Ti3VC2P2 [P-6m2], P-6m2 order with 20% unlike pairs by HSE06 (remark: doubtful: it includes the strain energy of another functional's geometry) → energy relative to the P3m1 order -0.464 meV/atom
WSSe [P-3m1, No. 164] by GFN1-xTB (tight binding) → energy relative to the P3m1 order 17.53 meV/atom